Calculated properties

formula	symmetry	system	functional	remark	result
2H-tungsten(IV) sulfide	P63/mmc, #194	Cl incorporated on the S sublattice next to a missing S atom (Cl_S–V_S), 2H polytype, at the measured lattice, charge -1, atom: Cl with 3 W at 2.43 to 2.44 Å and 2 S at 3.10 Å, part of the defect	r2SCAN ΔSCF	such values missed their lab check, which had only other elements	Cl 2p XPS chemical shift vs. Cl on the S site (q = +1) -1.13 eV; initial-state component of the Cl 2p XPS chemical shift, referenced to chlorine substituting for sulfur in the +1 charge state -1.13 eV; final-state contribution to the Cl 2p core-level shift relative to Cl on the S site in charge state +1 0.00 eV
tetragonal strontium copper germanide SrCu2Ge2	I4/mmm, #139	r2SCAN structure	DFT-HSE06	-	specific Sharvin conductance, (001) plane 0.665 ×10¹⁵ S/m²; specific Sharvin conductance, (100) plane 0.536 ×10¹⁵ S/m²; specific Sharvin conductance, (110) plane 0.529 ×10¹⁵ S/m²; specific Sharvin conductance, (101) plane 0.560 ×10¹⁵ S/m²; specific Sharvin conductance, (111) plane 0.541 ×10¹⁵ S/m²
alpha-quartz silicon(IV) oxide	P3221, #154	Al incorporated on the Si sublattice (Al_Si), with the pure elements as reservoirs	rev-vdW-DF2 with HSE06 band edges	not checked against measurements	E_form (EF at midgap) 0.46 eV; lowest-formation-energy charge state at midgap -1 e
OH-terminated amorphous Al2O3 (7.2 OH nm⁻²)	-	reaction Mo(cht)(CO)3 → Mo(cht)(CO)2* + CO (Mo(cht)(CO)3 = tricarbonyl(cycloheptatriene)molybdenum) at a full inhibitor layer of ethanol (bound by EtOH + OH* → C2H5O* + H2O; 5.4 per nm²), less one molecule per cell,, 1.11 nm² cell, gas at 10 Pa	transition-state theory on rev-vdW-DF2//r2SCAN+rVV10	not checked against measurements; a spectator ligand has slipped on or left its metal; from a constrained structure, not a true saddle; one patch of a glass that a learned potential made; the separated products may be too high; the slab has a lower form; with estimated vibrations	log10 of the site-normalised net rate (s⁻¹) at 150 °C, parallel reactions not considered -34.4; log10 of the site-normalised net rate (s⁻¹) at 250 °C, parallel reactions not considered -28.2; log10 of the site-normalised net rate (s⁻¹) at 350 °C, parallel reactions not considered -24.0
zinc-blende GaAs	F-43m	interstitial Zn, charge +2	DFT-PBEsol	-	on-site IFC of Zn (isotropic) 4.5 eV/Å²
amorphous InGaZnO4 cooled from the melt at 3 K/ps	-	24 Zn atoms, defect-free, quenched sample 7	DFT-r2SCAN	not checked against measurements; a learned potential made the glass	SD over atoms of the Zn 1s chemical shift (initial state) 0.26 eV; min. Zn 1s ΔEB (initial state, vs. mean) -0.63 eV; highest initial-state Zn 1s core-level shift (CLS) with respect to the atoms' mean binding energy 0.46 eV
bare (001) face of TiSi2 in the C54 structure (Strukturbericht notation)	-	tetrakis(dimethylamido)hafnium adsorbed, 1.57 nm² cell	r2SCAN+rVV10	the slab has a lower form	change in surface dipole moment per simulation cell upon adsorption (positive when its positive end faces outward) 0.52 e Å; adsorption-induced work function change -0.62 eV; zero-point correction to the adsorption energy, ΔE_ZPE 0.13 eV; entropy change on adsorption (harmonic approximation, 250 °C, 1 bar) -303 J/(mol K)
Mo (110), bare	-	MoCl5 adsorbed on a full inhibitor layer of methanethiol (bound by MeSH → CH3S* + ½ H2; 7.8 per nm²), 1.54 nm² cell	optB88-vdW//r2SCAN+rVV10	not checked against measurements; the adsorbed precursor is ionized, so this holds only at about one per cell	E_ads of the molecule (negative = bound) -2.30 eV
clean m-ZrO2(-111)	-	N atom (in C9H24HfN3; bonded to 2 C and Hf, and to Zr of the surface; one of 2 alike) of the adsorbed product of the step Hf(NEtMe)4 → Hf(NEtMe)3* + NEtMe*, coverage 0.75 per nm²	r2SCAN ΔSCF on r2SCAN+rVV10 geometries	not checked against measurements; the product may have lower forms	ΔBE(N 1s) relative to N bonded to 2 C and 1 Hf in Hf(NEtMe)4(g) 0.17 eV; initial-state N 1s CLS (ref. N bound to 2 C and Hf in TEMAH gas) 1.21 eV; contribution of final-state effects to the N 1s XPS shift relative to nitrogen bonded to 2 C and Hf in gaseous tetrakis(ethylmethylamido)hafnium -1.04 eV
diffusion of the Co vacancy in bulk CoSi2	-	-	RPBE	the same calculation in r2SCAN missed its lab check	migration energy (Em) 2.32 eV
Pca2₁ HfO2 with 3.12% Sr on cation sites, compensated by vacancies on 1.56% of O sites	-	(111) film at -3% biaxial strain, one quasi-random Hf31SrO63 cell, uniform polarization reversal with the polar and spacer layers swapping roles	DFT (LDA)	the same calculation in r2SCAN+rVV10 missed its lab check; real films switch at far lower fields	intrinsic coercive field for forward switching, from the steepest slope of the energy path 10.8 MV/cm; backward intrinsic coercive field (maximum-slope estimate from the switching path) 10.4 MV/cm
one extra Ga atom in phosphosilicate glass whose P:Si atomic ratio is 1:8	-	charge +2, Fermi level at mid-gap, mean over cells' lowest sites	r2SCAN+rVV10 on r2SCAN geometries	not checked against measurements; the glass is a bond-switching model	solution energy referenced to bulk Ga 2.93 eV; solution energy (atomic Ga reference) -0.10 eV
a-InGaZnO (In:Ga:Zn = 1:3:6)	-	Zn atom (neighbours O at 1.95, 1.97, 1.99 and 2.05 Å; nearest metal Zn at 3.03 Å; 4.53 Å from the defect) at an O vacancy (charge +1; the missing O was bonded to 2 Ga and 2 Zn; nearest metals Ga at 1.8 Å, Zn at 1.9 Å, Ga at 2.4 Å, Zn at 2.4 Å and Ga at 3.5 Å)	HSE06 on r2SCAN geometries	a learned potential made the glass; this form is never the stable one in HSE06	local s spin magnetization inside the PAW sphere 0.002 electrons; p-orbital spin population in the atom's PAW sphere 0.001 electrons; d-projected spin population within the atomic PAW sphere 0.001 electrons
unsupported 8-cation-layer Hf0.5Zr0.5O2 (011) slab cleaved from the monoclinic P21/c phase	-	Hf and Zr in alternate planes, with 3 × (O replaced by NH) on each face per 38 Å² cell	r2SCAN+rVV10	not checked against measurements; sensitive to the arrangement of H	effective coordination number CN_eff for cation plane 1, starting from the termination with the higher vacuum level 5.3; effective coordination number CN_eff for cation plane 2, starting from the termination with the higher vacuum level 6.3; effective coordination number CN_eff for cation plane 3, starting from the termination with the higher vacuum level 6.7; effective coordination number CN_eff for cation plane 4, starting from the termination with the higher vacuum level 6.7; effective coordination number CN_eff for cation plane 5, starting from the termination with the higher vacuum level 6.7; effective coordination number CN_eff for cation plane 6, starting from the termination with the higher vacuum level 6.7
Ga2O3 in the amorphous state	-	O atom (neighbours Ga at 1.82 Å (which has 4 O), Ga at 1.88 Å (5 O), Ga at 1.97 Å (6 O)), defect-free, quenched sample 2, 1 eV broadening, energy scale calibrated to ZnO's measured peak	r2SCAN with half a core hole	not checked against measurements; a learned potential made the glass	O K-edge absorption cross section at the 1st of 3 peaks 1.33 Mb; absolute height of the 2nd of 3 peaks in the oxygen K-edge absorption spectrum 0.98 Mb; σ_peak (O K-edge XAS, peak 3 of 3) 0.71 Mb
SnS-type phase of monolayer SnS	-	at +2% biaxial strain, relaxed from a polar start	DFT-r2SCAN	not checked against measurements	a_armchair 4.575 Å; lattice constant along the zigzag direction 4.025 Å; distance between the top and bottom atomic planes 2.90 Å; cation off-centering along the armchair direction 0.575 Å; 2D polarisation P∥ parallel to the layer 392 pC/m; effective charge per metal atom averaged over the polar displacement 3.9 e
Si(111), with one H on each top Si atom	-	etch step (*Si)SiHCl2 + H2O(g) → *SiH + SiHCl2(OH)(g) (H2O breaking the last Si-Si back bond), 1.15 nm² cell	HSE06-D3(BJ)//r2SCAN+rVV10 with a CCSD(T) cluster correction	not checked against measurements	reactant adsorption energy (negative if bound) -0.17 eV; ΔE (separated reactants → separated products) -0.65 eV; energy change on forming the adsorbed products from the separated reactants -0.90 eV; energy required to desorb the volatile reaction product 0.25 eV
transition state in the aqueous oxidation of the Ge-H bond of GeH2(SiH3)-H (a cluster model of SiGe) by peracetic acid	-	3 further explicit waters, etchant at 1 mol/L, one-step oxidation; at this point: Ge-O forms, H-O forms, Ge-H breaks and O-O breaks	ωB97M-V/SMD//B3LYP-D4	probably too high, as this functional overestimates saddles with a long O-O bond	Wiberg bond index of the Ge–H bond to the leaving group 0.66; IAO charge on the central Ge atom 0.29 e; IAO charge on the leaving H 0.02 e; Wiberg bond index of the forming Ge–O bond 0.12
Heusler Cu2HfAl	Fm-3m	r2SCAN structure	r2SCAN + spin-orbit coupling	-	ρ₀λ figure of merit in the constant-mean-free-path approximation 11.8 ×10⁻¹⁶ Ω m²
clean β-Si3N4(0001) slab	-	N atom (bonded to 2 C and Hf, and to Si of the surface; one of 3 alike) of intact adsorbed Hf(NMe2)4, coverage 0.67 per nm²	HSE06 ΔSCF on r2SCAN+rVV10 geometries	its lab check passed, but had no case like this; the surface is metastable, as it has a lower form; partly dissociated, with a bond stretched by over 18%	N 1s core ionization energy (relative to the vacuum level of the surface with no adsorbate, calibrated using one experimental peak) 404.71 eV; ΔBE(N 1s) vs. the substrate peak 2.05 eV
OSG (SiCOH) with two methyl groups per three Si atoms (modeled as Si27C18O45H54)	-	reaction Si-O + HCl → Si-Cl + H-O of one molecule with one Si-O bond, at one 1.64 Å bond picked for a low product, with the attacked Si bonded to 3 O and 1 C, and the leaving O to 2 Si at an angle of 140° to the bond, with the molecule beside it, before it reacts	r2SCAN+rVV10	the glass is a bond-switching model	Si···O separation of the attacked centre and the leaving atom 1.63 Å; internuclear distance r between the attacked silicon and the chlorine of the attacking molecule 3.91 Å; internuclear distance r from the transferred H to the Cl of the attacking molecule 1.30 Å; distance between the leaving-group oxygen and the transferring hydrogen 4.41 Å
the gas-phase dissociative ionization e⁻ + AsH2(OiPr) → AsH2⁺ + OiPr + 2 e⁻	-	-	B2GP-PLYP-D3(BJ)//ωB97X-D3(BJ)	not checked against measurements	Eth (thermochemical, 0 K) 12.24 eV
180° domain wall on the (10-10) plane in wurtzite Al0.833Mg0.083Zr0.083N	-	the zigzag inversion boundary IDB*, one random arrangement of 216 sites	r2SCAN on r2SCAN+rVV10 geometries	not checked against measurements	domain wall formation energy per unit area 200 mJ/m²
H* + MoO2Cl2* → HCl* + MoO2Cl* on Si-terminated Mo5Si3(110)	-	-	optB88-vdW//rev-vdW-DF2	this method puts whole depositions too far uphill	ΔEr (each adsorbed species calculated separately) 1.09 eV
4H-carborundum	P63mc, #186	P incorporated on the C sublattice next to F in an interstitial position (P_C–F_i), in its lowest form at each charge	DD-r2SCAN	not checked against measurements	relaxation volume ΔV_rel of the 0 charge state 19.8 Å^3; formation energy sensitivity to equibiaxial tensile strain in the (001) plane for the defect with charge 0, ∂E_form/∂ε -514 meV/%; dE_f/dε for uniaxial stress ∥ [100] (ε > 0 in tension, q = 0, min. over orientations) -211 meV/%; strain sensitivity of the defect formation energy under [100] uniaxial tensile stress, signed maximum over orientations (q = 0) -194 meV/%
polar dissociation of an isolated GeH2(CO) molecule to GeH2⁻ and CO⁺ by electron impact	-	-	ωB97M-V//ωB97X-D3(BJ)	not checked against measurements	Eth (thermochemical, 0 K) 13.82 eV
pseudomorphic Ta on bare TiC(100)	-	-	RPBE	the same calculation in r2SCAN+rVV10 missed its lab check on wetting	differential formation energy per atom of monolayer 1, unstrained bulk metal reference (wetting if negative) 0.76 eV; formation energy per atom of monolayer 2 relative to the unstrained bulk metal 0.19 eV; Δγ = (EML/sub − E_sub − N E_bulk)/A 1.31 J/m²; average energy per atom to desorb the whole first monolayer as free atoms 6.72 eV
gaseous GeCl2(OMe)	-	name: dichloro(methoxo)germanium	ωB97X-D3(BJ)	-	shortest Ge–Cl bond length (central atom to ligand) 2.141 Å; maximum centre-to-ligand Ge–Cl distance 2.161 Å; d(Ge–O) 1.763 Å; Cl-Ge-Cl bond angle 109 °; smallest Cl–Ge–O valence angle 105 °; maximum bond angle θ(Cl-Ge-O) 108 °
solid Si3NH9 (SMILES [SiH3]N([SiH3])[SiH3])	-	molecular crystal, space group P-1, 2 formula units per primitive cell	rev-vdW-DF2	this method missed its lab check on differences between like compounds; melting and decomposition are ignored; this functional's sublimation energies depend on the pseudopotentials	decadic logarithm of the saturation pressure p_sat in Pa at -100 °C -1.7; decadic logarithm of the saturation pressure p_sat in Pa at -50 °C 2.1; decadic logarithm of the saturation pressure p_sat in Pa at 0 °C 4.5; decadic logarithm of the saturation pressure p_sat in Pa at 25 °C 5.3; temperature giving 1 Torr saturation vapor pressure over the solid 223 K
Si0.5Ge0.5(100) (2×1) reconstruction with one Cl on each atom of the dimers	-	etch step (*Si)SiCl3 → *SiCl + SiCl2(g) (SiCl2 leaving; once the site has reacted with 2 HCl), 1.22 nm² cell	RPBE//r2SCAN+rVV10	r2SCAN+rVV10 missed its lab check on desorption; includes the strain of a crowded layer; one random arrangement of the alloy	reaction energy to the separated products -0.07 eV; energy of the desorbed gaseous product relative to its adsorbed state -0.43 eV
Cu (111), bare	-	HfCl4 adsorbed on a full inhibitor layer of benzotriazole (bound by benzotriazole → C6H4N3* + ½ H2; 4.7 per nm²), 1.48 nm² cell	rev-vdW-DF2//r2SCAN+rVV10	not checked against measurements	E_ads of the molecule (negative = bound) -0.28 eV
free-standing (111) slab of nonpolar orthorhombic (Pbcn) HfO2 with 5 cation layers	-	indexed on a 4.9 × 5.7 × 5.2 Å cell, at +1.5% biaxial strain, bare	one-shot HSE06 on r2SCAN+rVV10 orbitals and geometries	not checked against measurements; the k-mesh can miss a band edge	electron affinity E_vac − EC (bulk EC, avg. of both faces) 2.05 eV